DFT results

(170) WAlB MAB phase surface
functional: r2SCAN
work function: 4.43 eV

Ca2LuSe2S (#164)
functional: r2SCAN
width of the clear window above the lowest plasmon: 1.88 eV
width of the hyperbolic range of photon energy: 0.30 eV
chroma C*: 22
lightness L*: 27
redness a*: 1
yellowness b*: -22

(101) MoRuB4 surface (#59)
functional: r2SCAN
surface energy: 2.81 J/m²

Ca2PdSi (#11)
functional: Meep, on r2SCAN
wire-grid extinction ratio at 193 nm: 9.1 dB
wire-grid transmittance at 193 nm: 22 %